Simulation summary

| compound | symmetry | method | result | measured |
|---|---|---|---|---|
| Sm-Tl compound Sm3Tl5 | Cmcm, orthorhombic | GGA-PBEsol | ρ_calc 11.46 g/cc; D(EF) 0.55 per eV per atom | - |
| nickel telluride (Ni2Te3) | P6_3/mmc, hexagonal | r²SCAN | ρ_calc 7.60 g/cc; formation energy ΔEcp relative to the most competing phases 25 meV/atom; cohesive energy 3.42 eV atom⁻¹; D(EF) 0.57 per eV per atom | NiTe1.5 (alloy): density 7.87 g/cm³ (powder, X-ray density) |